With HSE, we obtain for a Cr interstitial defect in elemental silicon-I (spin magnetic moments of 5 and 4 μB in charge states +1 and 0, respectively) (remark: one charge would lose its carrier to a band; depends on the cell's size; such values missed their lab check) a ΔE_rel at q = +1, initial geometry q = 0 of 0.02 eV, an electron–phonon coupling strength (Huang–Rhys factor) in charge state +1, from the geometry of charge state 0 of 0.56, an effective vibrational quantum ħΩ at charge +1 along the generalized coordinate Q between charge states +1 and 0 of 30 meV, a ΔE_rel at q = 0, initial geometry q = +1 of 0.01 eV, an electron–phonon coupling strength (Huang–Rhys factor) in charge state 0, from the geometry of charge state +1 of 0.51 and an effective vibrational quantum ħΩ at charge 0 along the generalized coordinate Q between charge states +1 and 0 of 27 meV.
With DD-r²SCAN, we obtain for a defect pair of a N interstitial defect and a H interstitial defect in baddeleyite-type hafnium(IV) oxide (net spin moment: 1 μB for charge -1, 0 μB for charge -2, metastable defect configuration for charge -2) (remark: one charge is never the lowest (negative U); the same atoms are lower as another defect; such values missed their lab check) a ΔE_rel at q = -1, initial geometry q = -2 of 1.62 eV, an electron–phonon coupling strength (Huang–Rhys factor) in charge state -1, from the geometry of charge state -2 of 49, an effective vibrational quantum ħΩ at charge -1 along the generalized coordinate Q between charge states -1 and -2 of 29 meV, a ΔE_rel at q = -2, initial geometry q = -1 of 1.77 eV, an electron–phonon coupling strength (Huang–Rhys factor) in charge state -2, from the geometry of charge state -1 of 56 and an effective vibrational quantum ħΩ at charge -2 along the generalized coordinate Q between charge states -1 and -2 of 29 meV.
Calculations on an Au interstitial defect in alpha-aluminum(III) oxide (space group R-3c, #167) (spin magnetic moments of 1 and 0 μB in charge states +2 and +1, respectively) with HSE (remark: the same atoms are lower as another defect; it has rearranged away from the named sites; such values missed their lab check) yield a ΔE_rel at q = +2, initial geometry q = +1 of 1.34 eV, an electron–phonon coupling strength (Huang–Rhys factor) in charge state +2, from the geometry of charge state +1 of 59, an effective vibrational quantum ħΩ at charge +2 along the generalized coordinate Q between charge states +2 and +1 of 17 meV, a ΔE_rel at q = +1, initial geometry q = +2 of 1.67 eV, an electron–phonon coupling strength (Huang–Rhys factor) in charge state +1, from the geometry of charge state +2 of 79 and an effective vibrational quantum ħΩ at charge +1 along the generalized coordinate Q between charge states +2 and +1 of 17 meV.
With DD-r²SCAN, we obtain for an As-for-O substitution in alpha-quartz silicon(IV) oxide (space group P3221, #154) (net spin moment: 1 μB for charge +2, 0 μB for charge +1, metastable defect configuration for charge +1) (remark: it has rearranged away from the named sites; a lower electronic state was found; a lower state was found; such values missed their lab check) a ΔE_rel at q = +2, initial geometry q = +1 of 1.04 eV, an electron–phonon coupling strength (Huang–Rhys factor) in charge state +2, from the geometry of charge state +1 of 23, an effective vibrational quantum ħΩ at charge +2 along the generalized coordinate Q between charge states +2 and +1 of 35 meV, a ΔE_rel at q = +1, initial geometry q = +2 of 1.05 eV, an electron–phonon coupling strength (Huang–Rhys factor) in charge state +1, from the geometry of charge state +2 of 24 and an effective vibrational quantum ħΩ at charge +1 along the generalized coordinate Q between charge states +2 and +1 of 33 meV.
With HSE, we obtain for a Sr-for-Ga substitution in alpha-gallium mononitride (spin magnetic moments of 2 and 1 μB in charge states +1 and 0, respectively) (remark: from an extrapolated curve; such values missed their lab check) a ΔE_rel at q = +1, initial geometry q = 0 of 0.54 eV and an electron–phonon coupling strength (Huang–Rhys factor) in charge state +1, from the geometry of charge state 0 of 16.
With DD-r²SCAN, we obtain for Mn on Si's site in beta-Si3N4 (space group P63/m) (net spin 4 μB at charge -1 and 5 μB at charge -2) (remark: such values missed their lab check) a ΔE_rel at q = -1, initial geometry q = -2 of 0.84 eV, an electron–phonon coupling strength (Huang–Rhys factor) in charge state -1, from the geometry of charge state -2 of 10, an effective vibrational quantum ħΩ at charge -1 along the generalized coordinate Q between charge states -1 and -2 of 74 meV, a ΔE_rel at q = -2, initial geometry q = -1 of 0.87 eV, an electron–phonon coupling strength (Huang–Rhys factor) in charge state -2, from the geometry of charge state -1 of 11 and an effective vibrational quantum ħΩ at charge -2 along the generalized coordinate Q between charge states -1 and -2 of 69 meV.
Calculations on a defect pair of a F interstitial defect and a single vacancy in diamond-cubic germanium (space group Fd-3m, #227) (spin magnetic moments of 2 and 1 μB in charge states -1 and -2, respectively) with HISS (remark: the spin is unsure; such values missed their lab check) yield a ΔE_rel at q = -1, initial geometry q = -2 of 0.15 eV and a ΔE_rel at q = -2, initial geometry q = -1 of 0.15 eV.
With r²SCAN, we obtain for Mg on Si's site next to a vacancy of C in 4H-SiC (space group P63mc) (on the hexagonal site of C and the quasi-cubic site of Si, net spin 0 μB at charge 0 and 1 μB at charge -1) (remark: such values missed their lab check) a ΔE_rel at q = 0, initial geometry q = -1 of 0.44 eV, an electron–phonon coupling strength (Huang–Rhys factor) in charge state 0, from the geometry of charge state -1 of 9.2, an effective vibrational quantum ħΩ at charge 0 along the generalized coordinate Q between charge states 0 and -1 of 42 meV, a ΔE_rel at q = -1, initial geometry q = 0 of 0.40 eV, an electron–phonon coupling strength (Huang–Rhys factor) in charge state -1, from the geometry of charge state 0 of 8.6 and an effective vibrational quantum ħΩ at charge -1 along the generalized coordinate Q between charge states 0 and -1 of 40 meV.
With r²SCAN, we obtain for a Tc-for-Ga substitution in monoclinic indium gallium zinc oxide (space group P2/m, #10) (ordered cations, spin moment of 2 μB in the +2 charge state and 3 μB in the +1 charge state) (remark: from an extrapolated curve; such values missed their lab check) a ΔE_rel at q = +1, initial geometry q = +2 of 1.13 eV and an electron–phonon coupling strength (Huang–Rhys factor) in charge state +1, from the geometry of charge state +2 of 33.
Calculations on W on Hf's site in HfZrO4 (space group Pc) (net spin 2 μB at charge 0 and 3 μB at charge -1) with r²SCAN (remark: such values missed their lab check) yield a ΔE_rel at q = 0, initial geometry q = -1 of 1.31 eV, an electron–phonon coupling strength (Huang–Rhys factor) in charge state 0, from the geometry of charge state -1 of 43, an effective vibrational quantum ħΩ at charge 0 along the generalized coordinate Q between charge states 0 and -1 of 26 meV and an effective vibrational quantum ħΩ at charge -1 along the generalized coordinate Q between charge states 0 and -1 of 19 meV.
With HISS, we obtain for an Ir interstitial defect in ZB gallium monoarsenide (spin magnetic moments of 1 and 0 μB in charge states 0 and -1, respectively) (remark: such values missed their lab check) a ΔE_rel at q = 0, initial geometry q = -1 of 0.21 eV, an electron–phonon coupling strength (Huang–Rhys factor) in charge state 0, from the geometry of charge state -1 of 21, an effective vibrational quantum ħΩ at charge 0 along the generalized coordinate Q between charge states 0 and -1 of 10 meV, a ΔE_rel at q = -1, initial geometry q = 0 of 0.31 eV, an electron–phonon coupling strength (Huang–Rhys factor) in charge state -1, from the geometry of charge state 0 of 25 and an effective vibrational quantum ħΩ at charge -1 along the generalized coordinate Q between charge states 0 and -1 of 12 meV.